Computed values

crystal  system  functional  remark  In 3d core-level binding energy shift relative to the In average in the defect-free film [eV]
amorphous InGaZnO4 of low density (5.24 g/cm³)  In atom (with a share of the trapped electrons; neighbours O at 2.10, 2.12 and 2.15 Å; nearest metal Ga at 2.60 Å; 4.62 Å from the defect) at interstitial H (charge -1; as a hydroxyl; nearest metals Ga at 2.5 Å, In at 2.6 Å, In at 2.8 Å, In at 2.8 Å and In at 3.1 Å)  HSE06 ΔSCF on r2SCAN geometries  not checked against measurements; a learned potential made the glass; metals trap two of the electrons, and in HSE06 such forms are almost never as stable as charge +1; without the cell's charged background, about 0.2 eV higher per unit of positive charge  -0.12